Computed values

According to TPSS, SnRuAs2 in R3m has a density of electronic states g(E) within roughly 0.2 eV on either side of the Fermi level of 0.621 states/eV per atom and a mean Fermi speed of 4.641 10⁵ m/s.